Simulation summary

## cubic ZrGeSi4N8 (F-43m, #216)
PBE results
hole mass (harmonic mean over directions): 1.639 m_e

## monoclinic ZrBr4 (P2/c, #13)
r2SCAN+D3(BJ) results
remark: doubtful
hole mass (harmonic mean over directions): 1.265 m_e

## Ga2AlAs3 (Cmc21)
r²SCAN results
hole mass (harmonic mean over directions): 0.204 m_e

## tetragonal In2Te5 (I4/m, #87)
LDA+SOC results
hole mass (harmonic mean over directions): 0.298 m_e

## SrCaSn2O6 (I-42m)
PBE results
remark: doubtful
hole mass (harmonic mean over directions): 1.604 m_e

## Mo2S3Te (Cm)
PBE+D3(BJ) results
hole mass (harmonic mean over directions): 0.942 m_e

## monoclinic GaAlIn4Sc4N10 (Pm, #6)
r²SCAN results
hole mass (harmonic mean over directions): 0.782 m_e
energy of mixing from Sc2In2AlN5 and Sc2In2GaN5 in the R3m structure: 0.692 meV/atom

## perovskite BaZrS3 (Pnma)
PBEsol results
hole mass (harmonic mean over directions): 0.410 m_e

## WMoSSe3 (Pmn21), sheet, 4 layers
LDA results
hole mass (harmonic mean over directions): 1.031 m_e

## monoclinic W2SeTe3 (C2/m, #12)
GLLB-SC results
remark: doubtful
hole mass (harmonic mean over directions): 0.509 m_e

## monoclinic AlLiSiGeO6 (C2, #5)
PBE+D3(BJ) results
hole mass (harmonic mean over directions): 2.147 m_e

## orthorhombic Sr4BaO5 (Immm, #71)
PBEsol results
remark: doubtful
hole mass (harmonic mean over directions): 0.879 m_e

## monoclinic VTiHf2O8 (Cm, #8)
PBE results
remark: doubtful
hole mass (harmonic mean over directions): 6.714 m_e

## monoclinic SnZnHgSe2S2 (C2, #5)
GLLB-SC results
hole mass (harmonic mean over directions): 0.352 m_e

## orthorhombic Cu3AgO2 (Cmce, #64)
LDA results
hole mass (harmonic mean over directions): 0.300 m_e

## Mg2SnSiN4 (Pc)
optB86b-vdW results
remark: doubtful
hole mass (harmonic mean over directions): 1.986 m_e

## monoclinic Zn5CdTe3Se3 (Cm, #8)
LDA results
hole mass (harmonic mean over directions): 0.208 m_e

## 3R-MoSe2 (R3m, #160), ultrathin sheet, 2 layers
PBE+D3(BJ) results
hole mass (harmonic mean over directions): 1.316 m_e

## monoclinic YCl3 (C2/m, #12), ultrathin sheet, 2 layers
PBE+D3(BJ) results
remark: doubtful
hole mass (harmonic mean over directions): 4.709 m_e

## monoclinic SnSSe (Cm, #8)
r2SCAN+D3(BJ) results
hole mass (harmonic mean over directions): 0.452 m_e

## tetragonal TiHfPbSrO6 (I-4, #82)
PBE results
remark: doubtful
hole mass (harmonic mean over directions): 1.311 m_e

## ScGa3O6 (R-3)
optB88-vdW results
remark: doubtful
hole mass (harmonic mean over directions): 2.250 m_e

## orthorhombic MoWO6 (Pmn21, #31), ultrathin sheet, 1 layer
r2SCAN+rVV10 results
hole mass (harmonic mean over directions): 1.154 m_e

## monoclinic Zn3Cd2MgO6 (Pm, #6)
PBE results
remark: doubtful: the gap is so narrow that the bands may be inverted
hole mass (harmonic mean over directions): 0.874 m_e

## tetragonal ZnLiPSe4 (I-4, #82)
r²SCAN results
hole mass (harmonic mean over directions): 0.752 m_e

## tetragonal MgNa4Te2Cl2 (I4/mmm, #139)
r²SCAN results
hole mass (harmonic mean over directions): 0.545 m_e
shear modulus (Hill average): 15.54 GPa
Young's modulus (Hill average): 39.46 GPa
elastic constant C11: 55.15 GPa
elastic constant C12: 22.78 GPa

## cubic Sr4Te3S (Pm-3m, #221)
r²SCAN results
hole mass (harmonic mean over directions): 0.410 m_e
shear modulus (Hill average): 24.54 GPa
Young's modulus (Hill average): 60.50 GPa
highest zone-centre vibration of the computed cell: 145.8 cm⁻¹
energy of mixing from SrTe and SrS in the Fm-3m structure: 71.78 meV/atom
Poisson's ratio (Hill average): 0.233

## monoclinic Sn3CdZn2O6 (Cm, #8)
LDA results
hole mass (harmonic mean over directions): 0.336 m_e

## sidorenkite (MnNa3CPO7)
PBE results
remark: doubtful
hole mass (harmonic mean over directions): 1.921 m_e

## monoclinic BiTlSSe (C2/m, #12)
PBE results
hole mass (harmonic mean over directions): 0.199 m_e
shear modulus (Hill average): 20.49 GPa
Young's modulus (Hill average): 52.05 GPa

## monoclinic Pb3MgI8 (P2/m, #10)
revPBE+D3(BJ) results
hole mass (harmonic mean over directions): 1.179 m_e

## tetragonal Sn3ZrSr4O12 (P4/m, #83)
LDA results
remark: doubtful
hole mass (harmonic mean over directions): 1.978 m_e